DFT results

Ni4Cu5 (#139); r2SCAN; Drude plasma frequency: 3.57 eV; RMS Fermi velocity: 3.13 ×10⁵ m/s; ρ_0λ product: 13.9 ×10⁻¹⁶ Ω m²; minimum unscreened plasma frequency: 3.35 eV; plasma frequency along the direction where it is highest: 3.99 eV; resistivity scaling figure of merit ρλ for the best axis: 11.5 ×10⁻¹⁶ Ω m²
Ba2Zn3Al5 (#72); r2SCAN; Drude plasma frequency: 4.29 eV; RMS Fermi velocity: 6.19 ×10⁵ m/s; ρ_0λ product: 17.8 ×10⁻¹⁶ Ω m²; minimum unscreened plasma frequency: 3.85 eV; plasma frequency along the direction where it is highest: 4.62 eV; resistivity scaling figure of merit ρλ for the best axis: 15.5 ×10⁻¹⁶ Ω m²